Simulation summary

diindium trisulfide [C2/m, monoclinic] by r2SCAN+D3(BJ) => lowest optical phonon at the zone centre (negative if imaginary) -48.92 cm⁻¹
β-cristobalite silicon(IV) oxide [I-42d, tetragonal] by DFT-PBEsol => lowest optical phonon at the zone centre (negative if imaginary) 123.6 cm⁻¹, mean lattice thermal conductivity at 300 K 10.16 W/(m K), lattice thermal conductivity across the c axis at 300 K 10.52 W/(m K), lattice thermal conductivity along the c axis at 300 K 9.428 W/(m K), mean lattice thermal conductivity at 300 K with a single isotope of each element 10.17 W/(m K); vs experimental value: SiO2 (amorphous, vitreous silica): thermal conductivity 1.4 W/(m K) (298 K); SiO2 (low quartz, P3121): thermal conductivity 10.4 W/(m K) (single crystal, along c, 298 K); SiO2 (quartz, P3121): thermal conductivity 7.44 W/(m K) (single crystal, in the basal plane, 255.4 K)
CoPd3Si8 [Cmmm, orthorhombic] by PET-OMat-S (machine-learned potential) (remark: without LO-TO splitting) => highest zone-center phonon frequency 342 cm-1
beta-YPS, +1.5% equibiaxial strain in (100), other strain components zero by M05-2X => calculated smallest direct gap 9.477 eV